At the r2SCAN meta-GGA level, AgLaPbSe3 [P2_1/m] shows an average Pb-site bond length (10 nearest neighbors) of 3.395 Å.